Computed values

At the HSE06 on r2SCAN geometries level, an O atom (bonded to 2 In and 2 Zn; 3.04 Å from the defect) at interstitial H (charge -1; as H on metal; nearest metals In at 1.8 Å, Zn at 2.3 Å, Zn at 2.6 Å, Zn at 2.7 Å and In at 3.2 Å) in amorphous In-Zn oxide (In:Zn = 1:1) (remark: such values missed their lab check; a learned potential made the glass; usually not the lowest form at this charge) shows a ¹⁷O QCC (C_Q) of -1.44 MHz.